Calculated properties

| Formula | Space group | System | Functional | Remark | Result |
|---|---|---|---|---|---|
| Y10In3Te3 | P-62m | - | rVV10 | - | density of states N(E) averaged over approximately E_F ± 0.4 eV 0.833 states/eV per atom |
| rhombohedral InAlPSb | R3m, No. 160 | magnesium on the indium site (next to 4 Sb), on 1 of 8 sublattice sites | r2SCAN+D3(BJ) | - | substitution energy E_sub -0.6 eV |
| Sc3ZnAl3Ge2 | P-62m | (10-10) surface, 17.6 Å film | DFT (PBEsol) | - | surface energy per unit area 1.3 J m⁻² |
| monoclinic In5AsSb4 | Cm, No. 8 | neutral indium vacancy (site 2 of 5), 30-atom host supercell | DFT (r2SCAN) | - | average displacement of first-nearest-neighbor atoms away from the defect site -0.385 Å; largest displacement magnitude among host-lattice atoms 0.448 Å |
| orthorhombic Pd6AuCu2Sn3 | Pmmm, No. 47 | - | optB88-vdW | - | density of states N(E) averaged over approximately E_F ± 0.4 eV 0.435 states/eV per atom |
| tetragonal Ba2Sr2Bi2S | I4/mmm, No. 139 | - | hybrid DFT (HSE06) | - | formation enthalpy -1.4 eV atom⁻¹ |
| tetragonal Ti3Ta2NbRu6 | I4mm, No. 107 | neutral ruthenium vacancy (site 1 of 3), 24-atom host supercell | optPBE-vdW | - | density of states N(E) averaged over approximately E_F ± 0.4 eV 0.830 states/eV per atom |
| hexagonal-diamond germanium | P6_3/mmc, No. 194 | nickel at a substitutional site, on 1 of 48 sublattice sites | DFT-LDA | doubtful: it includes the strain energy of another functional's geometry | substitution energy E_sub 1.0 eV |
| monoclinic CaIn3Bi2 | C2/c, No. 15 | - | WC | doubtful: it includes the strain energy of another functional's geometry | formation enthalpy -0.3 eV atom⁻¹ |
| hexagonal MgAg6Bi | P-6m2, No. 187 | neutral silver vacancy (site 2 of 2), 24-atom host supercell | DFT (r2SCAN) | - | average displacement of first-nearest-neighbor atoms away from the defect site -0.022 Å; largest displacement magnitude among host-lattice atoms 0.254 Å |
| trigonal AgMnSe2(10-10) slab | P-3m1, No. 164 | d_slab = 6.5 Å | r2SCAN+rVV10 | - | work function φ 5.6 eV |
| zinc metasilicate ilmenite | - | tungsten on the silicon site, on 1 of 8 sublattice sites | HLE16 | - | net spin magnetization integrated over the cell 1.999 Bohr magnetons; largest local magnetic moment (spin contribution) 1.822 Bohr magnetons |